DFT results

Q: What does HSE06 hybrid DFT give for the (010) surface of InGa$_2$AsSb$_2$ (Cm) (film thickness 8.6 Å)?
A: The electron affinity (EA) is 3.60 eV.

Q: What does GGA-PBEsol give for the (11-20) surface of MgPbSnSe3 (P3m1) (10.3 Å film)?
A: The electron affinity (EA) is 3.95 eV.

Q: What does HISS+SOC give for a sheet of Sn2InSbTe5 (P21) (2 layers)?
A: The electron affinity (EA) is 3.68 eV.

Task: estimate the r2SCAN meta-GGA result for the (001) surface of La$_2$CrO$_6$ (C2/c) (film thickness 16.0 Å).
Answer: electron affinity (EA) 3.17 eV